Task: estimate the RPBE ΔSCF on r2SCAN+rVV10 geometries result for a surface W atom (bonded to 10 W, and to C of the adsorbate; level with the adsorbate-free surface's top heavy atom) beside intact adsorbed CF3COOH on clean (110) surface of tungsten (surface coverage 0.88 nm⁻²) (remark: its lab check passed, but had no case like this).
Answer: BE(W 4f7/2) relative to the Fermi edge with single-line experimental calibration 31.08 eV and ΔBE(W 4f7/2) vs. the substrate peak -0.31 eV

Q: What does CCSD(T)//ωB97X-D3(BJ) give for the appearance of F⁺ from gaseous MoF2Cl4 under electron impact (co-products: MoFCl4 + 2 e⁻) (remark: not checked against measurements; some of this molecule's thresholds have a large triples correction)?
A: The 0 K thermochemical threshold energy is 20.23 eV.